Computed values

HSE06 gives triclinic Ga₁₁ScGe₆O₃₀ (P1) a calculated band gap of 4.56 eV. r2SCAN predicts that the (100) surface of YPt5Al2 (I4/mmm) (4.1 Å film) has a calculated band gap of 0.00 eV. MGGAC predicts that the (001) surface of Pb3SeTe2 (Immm) (13.4 Å film) has a calculated band gap of 0.94 eV. HSE06 gives tetragonal AlIn₂N₃ (I4̄m2) a calculated band gap of 1.59 eV.